Calculated properties

| Crystal | Space group | Case | Method | Remark | Result |
|---|---|---|---|---|---|
| Fe2Co | P-6m2 | - | HSEsol | doubtful: a missing or small moment may come from starting with too little spin, or none | N(E) within ~0.2 eV of EF 0.934 states/eV per atom |
| tetragonal Bi₅Sr₈Zn | I4̄ | neutral interstitial H (Hᵢ), 28-site supercell | HISS | - | N(E) within ~0.4 eV of EF 0.272 states/eV per atom |
| hexagonal C₈La | P6/mmm | (101̄1) surface plane, 9.5 Å slab | r²SCAN+SOC | - | surface energy γ 1.56 J m⁻² |
| Ca4MgSe5 | R-3m | neutral O interstitial, 30-atom cell, from the pure elements | hybrid DFT (HSE06) | doubtful: it includes the strain energy of another functional's geometry | E_f -1.02 eV |
| LaYSeS | R3m | neutral Se vacancy, 28-atom cell | DFT (r2SCAN) | - | N(E) within ~0.4 eV of EF 0.479 states/eV per atom |
| monoclinic GeSi₆Sn₅ | Cm | Sb incorporated on the Sn sublattice (Sb_Sn) (site 3 of 5), 1 out of 15 | DFT (PBEsol) | - | N(E) within ~0.4 eV of EF 0.163 states/eV per atom |
| hexagonal AlCaCu₂ | P6₃/mmc | (101̄0) surface plane, 7.3 Å slab | N12 | doubtful: it includes the strain energy of another functional's geometry | surface energy γ 1.38 J m⁻² |
| cubic Cu₄InY | F4̄3m | - | DFT (r2SCAN) | - | lattice parameter along the a axis 7.180 Å |